Calculations on a surface Zn atom (bonded to 2 O and 2 F, and to F of the adsorbate; 2.7 Å below the adsorbate-free surface's top heavy atom) beside reacted HF (split into F (on Zn) and H (on O)) on wurtzite ZnO(10-10) bearing 11.9 F per nm² after fluorination (coverage 0.75 per nm²) with PBEsol ΔSCF on r2SCAN+rVV10 geometries (remark: its lab check passed, but had no case like this; the surface is metastable, as it has a lower form; its calibration, in a metal, may not carry over; other products may be lower) yield an EB(Zn 2p3/2) (adsorbate-free surface E_vac = 0, calibrated to one experimental line) of 1028.42 eV.